According to transition-state theory on rev-vdW-DF2//r2SCAN+rVV10, the reaction O-Zr(C5H5)(NMe2)2* → O-Zr(C5H5)(NMeCH2)* + HNMe2 (hydrogen transfer between ligands; following O-H* + ZrCp(NMe2)3 → O-Zr(C5H5)(NMe2)2* + HNMe2; the grafted Zr is bonded to one O of the surface) on α-cristobalite SiO2(101) with 4.9 single silanols per nm² (1.63 nm² cell) (remark: not checked against measurements) has a lg(k/s⁻¹) at 100 °C of -4.7, a lg(k/s⁻¹) at 200 °C of -1.0, a lg(k/s⁻¹) at 300 °C of 1.5 and a lg(k/s⁻¹) at 400 °C of 3.2. At the HSE06 (relaxed in HSE06) level, interstitial H in amorphous InGaZnO4 (cooled at 270 K/ps) (168-atom sample no. 7) (remark: a learned potential made the glass; not checked against measurements; the RPA puts such levels lower in energy) shows a (+1/-1) CTL below the CBM (minimum-energy site for each charge, hydridic H only at -1) of -0.84 eV and a (+1/-1) charge transition level below the conduction band minimum, between the most stable site of each charge state of -0.68 eV.